Simulation summary

Task: estimate the r2SCAN meta-GGA result for La2Y3Au2 in C2/m.
Answer: log moment slope with log volume 1.43 and hydrostatic bulk modulus 50.3 GPa

Task: estimate the r2SCAN meta-GGA result for Zr5MnZn4 in P4/mmm.
Answer: log moment slope with log volume 1.61 and hydrostatic bulk modulus 103 GPa

Q: What does r2SCAN+U give for Sr4Mo3O10 in Immm?
A: The log moment slope with log volume is 0.68 and the hydrostatic bulk modulus is 161 GPa.

Q: What does r2SCAN meta-GGA give for Ti6WSn in Amm2?
A: The log moment slope with log volume is 2.82 and the hydrostatic bulk modulus is 126 GPa.

Task: estimate the r2SCAN meta-GGA result for Zr2Ti3In3 in Immm.
Answer: log moment slope with log volume 1.41 and hydrostatic bulk modulus 97.1 GPa

Q: What does r2SCAN meta-GGA give for MnPt5Si in P4/mmm?
A: The log moment slope with log volume is 0.33 and the hydrostatic bulk modulus is 222 GPa.

Task: estimate the r2SCAN meta-GGA result for Ti2Co3Si2 in R3m.
Answer: log moment slope with log volume 2.18 and hydrostatic bulk modulus 199 GPa

Task: estimate the r2SCAN meta-GGA result for Sr2Mg3In2 in C2/m.
Answer: log moment slope with log volume 0.00 and hydrostatic bulk modulus 32.3 GPa